Calculated properties

We ran r²SCAN on a Ga atom (bonded to 4 O; 3.62 Å from the defect) at an O vacancy holding one H (charge -1; as H on metal; the missing O was bonded to 2 In, 1 Ga and 1 Zn; nearest metals Ga at 1.8 Å, In at 1.9 Å, Zn at 2.6 Å, In at 3.0 Å and Ga at 3.6 Å) in amorphous In-Ga-Zn oxide (In:Ga:Zn = 1:3:2) (remark: such values missed their lab check; a learned potential made the glass; it may ionize in a larger cell; metals trap two of the electrons, and in HSE06 such forms are almost never as stable as charge +1) and found that its gallium-71 quadrupolar coupling C_Q is -17.1 MHz and its EFG tensor asymmetry is 0.50.